Calculated properties

With optB88-vdW//rev-vdW-DF2, we obtain for SiH2Cl2* dissociation to SiHCl2* and H* on the Co/Si-terminated CoSi(100) surface with 13.7 preadsorbed Si atoms per nm² (supercell area of 1.17 nm²) (remark: the same calculation in rev-vdW-DF2 missed its lab check on clean surfaces' barriers) an activation energy (E_a) relative to the adsorbed reactant state of 0.53 eV, an activation barrier for the back reaction starting from separately adsorbed products of 1.53 eV and a transition-state energy referenced to the vapour-phase reactant of 0.02 eV.
With rev-vdW-DF2, we obtain for the reaction Ru(cymene)(tmm)* → Ru(CH2C(CH)CH2)(cymene)* + H* on Ru(0001) precovered with 10.1 H per nm² (1.59 nm² cell, cymene: p-cymene, tmm: trimethylenemethane) (remark: this method missed its lab check on clean surfaces' barriers; the search may have missed a lower arrangement of the layer) an activation energy (E_a) relative to the adsorbed reactant state of 0.31 eV.
Calculations on the reaction SiH4* → SiH3* + H* on Si-terminated NiSi2(111) precovered with 15.6 Si per nm² (1.15 nm² cell) with r²SCAN+rVV10//rev-vdW-DF2 (remark: the same calculation in rev-vdW-DF2 missed its lab check on clean surfaces' barriers) yield an activation energy (E_a) relative to the adsorbed reactant state of 0.86 eV, a transition-state energy referenced to the vapour-phase reactant of 0.68 eV and a change in apparent activation energy relative to the clean surface, both measured from the gas phase of 0.12 eV.
With rev-vdW-DF2, we obtain for the reaction cyclo[CH(Si)CHCHCHCH]* → (Cp)* + Si* on Co/Si-terminated CoSi2(110) (remark: this method missed its lab check) an activation energy (E_a) relative to the adsorbed reactant state of 0.66 eV.
Calculations on the reaction Si2Cl6* → SiCl2SiCl3* + Cl* on Si-terminated C54-TiSi2(111) precovered with 8.8 Cl per nm² (1.36 nm² cell) with rev-vdW-DF2 (remark: this method missed its lab check on clean surfaces' barriers; the surface itself rearranges; the layer rearranges into a lower form than its reference; the layer has a lower arrangement that the search missed; counts from the reactant's rearranged layer; the search may have missed a lower arrangement of the layer; may include a further rebuilding of the surface) yield an activation energy (E_a) relative to the adsorbed reactant state of 1.86 eV.
Calculations on CHCC(O)CHCHCC* dissociation into CCCHCHCO* and CHC* on Rh(100) with rev-vdW-DF2 (remark: this method missed its lab check) yield an activation energy (E_a) relative to the adsorbed reactant state of 0.77 eV.
Calculations on AlH3* → AlH2* + H* on Al/Cu-terminated θ-CuAl2(101) with r²SCAN+rVV10//rev-vdW-DF2 (remark: the same calculation in rev-vdW-DF2 missed its lab check) yield an activation energy (E_a) relative to the adsorbed reactant state of 0.14 eV and a transition-state energy referenced to the vapour-phase reactant of -1.68 eV.
Calculations on the reaction Ir(Me-amd)(CO)2* → Ir(CO)2* + Me-amd* on Ir(111) precovered with 23.0 B per nm² (1.61 nm² cell, Me-amd: N,N'-dimethylacetamidinate) with r²SCAN+rVV10//rev-vdW-DF2 (remark: the same calculation in rev-vdW-DF2 missed its lab check on clean surfaces' barriers; the layer has a lower arrangement that the search missed; the barrier may be far too high, as the path may not begin at the reactant's lowest pose; the search may have missed a lower arrangement of the layer; DFT didn't follow the whole path) yield an activation energy (E_a) relative to the adsorbed reactant state of 1.18 eV and a transition-state energy referenced to the vapour-phase reactant of -2.18 eV.
Calculations on the reaction MoCp(CO)2(NO)* → Mo(cyclo[CCHCHCHCH])(CO)2(NO)* + H* on Mo(110) precovered with 9.1 NH per nm² (1.75 nm² cell) with r²SCAN+rVV10//rev-vdW-DF2 (remark: the same calculation in rev-vdW-DF2 missed its lab check on clean surfaces' barriers; the layer has a lower arrangement that the search missed; the barrier may be too high, as the path starts above the reactants' lowest state) yield an activation energy (E_a) relative to the adsorbed reactant state of 2.29 eV, a transition-state energy referenced to the vapour-phase reactant of -3.64 eV and a change in apparent activation energy relative to the clean surface, both measured from the gas phase of 1.07 eV.
With rev-vdW-DF2, we obtain for the reaction Si2H6* → 2 SiH3* on Si-terminated NbSi2(10-12) precovered with 7.8 CH3O per nm² (1.53 nm² cell) (remark: this method missed its lab check on clean surfaces' barriers; the surface itself rearranges; an adsorbed state may be short-lived; it may split as it lands; the barrier may be too low, as DFT didn't follow the whole path) an activation energy (E_a) relative to the adsorbed reactant state of 2.95 eV.
Calculations on the reaction Si3H8* → SiH3SiH2* + SiH3* on Si-terminated TaSi2(10-12) precovered with 7.9 CH3O per nm² (1.53 nm² cell) with r²SCAN+rVV10//rev-vdW-DF2 (remark: the same calculation in rev-vdW-DF2 missed its lab check on clean surfaces' barriers; the surface itself rearranges; the layer rearranges into a lower form than its reference; an adsorbed state may be short-lived; it may split as it lands; the layer has a lower arrangement that the search missed; counts from the reactant's rearranged layer; the top may be too high, as its layer is in a higher form than the reactant's; the search may have missed a lower arrangement of the layer; may include a further rebuilding of the surface; getting through the layer probably has a higher barrier; only an estimate, as no saddle converged) yield an activation energy (E_a) relative to the adsorbed reactant state of 1.43 eV.
With RPBE//rev-vdW-DF2, we obtain for the reaction SiH3N(C(CH3)(NCH(CH3)2))(CH(CH3)2)* → iPr-amd* + SiH3* on Ni-terminated δ-Ni2Si(100) (axes b < a < c) (iPr-amd: N,N'-diisopropylacetamidinate) (remark: a lower, chelated state may have been missed; it probably has a faster way to split) an activation energy (E_a) relative to the adsorbed reactant state of 1.21 eV.